Within transition-state theory on RPBE//r2SCAN+rVV10, the etch step (*O)2ZrF2 + H2O(g) → (*O)ZrF2(OH)···*OH (H2O adding across the Zr-O back bond; once the site has reacted with 1 HF; Zr in place of the reacting Si atom; the site also has a dative bond to *OH) on α-cristobalite SiO2(101) slab terminated by 4.9 single Si–OH groups per nm² of surface (simulation cell of 1.63 nm²) (remark: r2SCAN+rVV10 missed its lab check on barriers) is found to have a log₁₀[r(1 Torr, 250 °C)/s⁻¹] for reaction from the gas phase (r per free site) of -0.8, a log₁₀[r(1 Torr, 600 °C)/s⁻¹] for reaction from the gas phase (r per free site) of 0.6, a common logarithm of the rate coefficient in s⁻¹ for crossing the barrier from the adsorbed state at 25 °C of 1.9, a common logarithm of the rate coefficient in s⁻¹ for crossing the barrier from the adsorbed state at 250 °C of 6.5 and a common logarithm of the rate coefficient in s⁻¹ for crossing the barrier from the adsorbed state at 600 °C of 8.9.

Within HSE06 on r2SCAN+rVV10 geometries, Zr-doped anatase TiO2 (1 Zr replacing Ti per 8 f.u.) (P1 phase, (101) film, biaxial strain of +2%) (remark: not checked against measurements) is found to have a calculated energy gap of 3.74 eV.

Within harmonic transition-state theory on RPBE//rev-vdW-DF2, the bond scission of adsorbed Ta(CH3)I4 that gives TaI4* and CH3* on the Al-terminated (110) surface of Al3Ta is found to have a log10 of the forward rate constant in s⁻¹ at 200 °C of 8.9, a log10 of the forward rate constant in s⁻¹ at 300 °C of 9.5, a log10 of the forward rate constant in s⁻¹ at 400 °C of 10.0 and a log10 of the reverse reaction rate per site in s⁻¹ at unit coverages and 300 °C of -1.0.

the gas-phase silylation CuCl + Si2Cl6 → Cu(SiCl3) + SiCl4 was studied in PBE0-D3(BJ)//ωB97X-D3(BJ) (remark: not checked against measurements), where its ΔHr(T = 298 K) equals -37.1 kJ mol⁻¹.